{"formula": "C4H6N4O3S2", "sg": "P-1", "case": "at 3 GPa", "xc": "LDA", "effective mass of electrons [m0]": 2.56}